Computed values

Formula  Case  Functional  Remark  Result
methylated amorphous SiO2 (a model of SiOCH), with 2.8 Si-CH3 and 1.4 OH per nm², carrying the product of O-H* + Ru(EtCp)(NC4H4) → O-Ru(EtCp)* + pyrrole  reaction Ru(EtCp)* + H2 → RuH(EtCp)* + H* (with that H on an atom that held the fragment), 1.45 nm² cell  r2SCAN+rVV10  one patch of a glass that a learned potential made; the reference surface relaxed to a lower form; the slab may have a lower form  H-O distance at the transition state (a bond that the reaction forms) 1.16 Å; Ru-H distance at the transition state (a bond that the reaction forms) 1.76 Å; H-H distance at the transition state (a bond that the reaction breaks) 1.15 Å; lower bound on the transition state's imaginary frequency 915 cm-1; zero-point correction to the transition-state energy (relative to the separated reactants) 0.07 eV
clean TiN(100)  reaction [C6H13S]* + Mo(CO)6 → [C6H13S]Mo(CO)5* + CO at a full inhibitor layer of hexanethiol (bound by HexSH → C6H13S* + ½ H2; 5.6 per nm²), 1.78 nm² cell  optB88-vdW//r2SCAN+rVV10  not checked against measurements; from a constrained structure, not a true saddle  transition-state energy (relative to the separated reactants) 5.61 eV
a-HfO2 (6.7 OH/nm²)  reaction Hf(NMe2)4 → HfC8H24N4(H)* (in which the surface's O-H bond parts, with what it took from the surface in brackets; Hf(NMe2)4 = tetrakis(dimethylamido)hafnium) at a full inhibitor layer of butyltrihydroxysilane (bound by Si(nBu)(OH)3 + OH* → SiC4H11O3* + H2O; 4.2 per nm²), less one molecule per cell,, 1.19 nm² cell  r2SCAN+rVV10  not checked against measurements; one patch of a glass that a learned potential made; the reference layer relaxed to a lower form  reaction energy (from the separated reactants to the adsorbed products) -1.70 eV
bare Ru(0001)  bis(cyclopentadienyl)cobalt adsorbed on a full inhibitor layer of (dimethylamino)trimethylsilane (bound by SiMe3(NMe2) → SiC5H14N* + ½ H2; 1.9 per nm²), 1.57 nm² cell  transition-state theory on rev-vdW-DF2//r2SCAN+rVV10  not checked against measurements; with estimated vibrations  Arrhenius activation energy of molecular desorption (250 °C) 0.45 eV; log10 of the rate constant of molecular desorption in s⁻¹ (150 °C) 11.0; log10 of the rate constant of molecular desorption in s⁻¹ (250 °C) 12.1; log10 of the rate constant of molecular desorption in s⁻¹ (350 °C) 12.8
clean W(110)  Mo(CO)6 adsorbed on a full inhibitor layer of (dimethylamino)dimethyl(octyl)silane (bound by SiMe2(nOct)(NMe2) → SiC11H26N* + CH3*; 1.3 per nm²), less one molecule per cell,, 1.48 nm² cell  r2SCAN+rVV10  not checked against measurements  molecular adsorption energy (negative if bound) -0.64 eV
bare Cu(111)  reaction RuO4 → RuO3* + O* at a full inhibitor layer of butyltrihydroxysilane (bound by Si(nBu)(OH)3 → SiC4H11O3* + ½ H2; 5.4 per nm²), less one molecule per cell,, 1.48 nm² cell, gas at 10 Pa  transition-state theory on r2SCAN+rVV10  not checked against measurements; from a constrained structure, not a true saddle; the inhibitors move aside, over an unknown barrier; the rate leaves out the wait in a deeper state, so may be far too fast; the reference layer relaxed to a lower form; the top may be a constrained point on the way into the layer; with estimated vibrations  log10 of the net rate per site in s⁻¹, ignoring competing reactions (150 °C) 4.3; log10 of the net rate per site in s⁻¹, ignoring competing reactions (250 °C) 4.2; log10 of the net rate per site in s⁻¹, ignoring competing reactions (350 °C) 3.9